crystal; symmetry; method; volume [Å³ per atom]
tetragonal CaYS2 (calcium yttrium sulfide); P4/mmm, no. 123; PET-OMat-S (machine-learned potential); 21.9
orthorhombic RbNa2H3 (rubidium sodium hydride); Immm, no. 71; HSE06; 18.5
orthorhombic LuScMn2Ru2Si4; C222, no. 21; PBEsol; 15.2
monoclinic Ba2AuN2 (barium gold nitride); C2/c, no. 15; PET-OMat-S (machine-learned potential); 25.9